Simulation summary

palmierite-type Ba$_{3}$Nb$_{2}$O$_{8}$, Lu incorporated on the Ba sublattice (Lu$_\text{Ba}$) (6-fold site), 1 of 12 replaced by hybrid DFT (HSE06) -> computed largest E$_{g}$ near the Fermi energy 5.567 eV, computed E$_{LUMO}$ − E$_{HOMO}$ 0.000 eV
hexagonal Ni$_{2}$Si$_{3}$ [P6$_{3}$/mmc, no. 194], Co incorporated on the Ni sublattice (Co$_\text{Ni}$), 1 of 12 replaced by DFT (r2SCAN) -> unit-cell parameter a 3.649 angstrom, lattice parameter c 11.10 angstrom, average distance from the impurity site to the 8 nearest atoms 2.320 angstrom, atomic volume change ΔΩ/Ω$_{0}$ -0.193 %
EuCuSb [P63/mmc], neutral Sb interstitial, 24-atom cell by DFT (PBEsol) (remark: doubtful: the average over energy may be far from the value at the Fermi level itself, and can even change the other way) -> density of states within about 0.4 eV of the Fermi energy 2.302 states/eV per atom, DOS spin polarization near E$_{F}$ 91.70 %
Al2Se2S [P1] by RPA@r2SCAN -> formation energy from the elements -1.19 eV/atom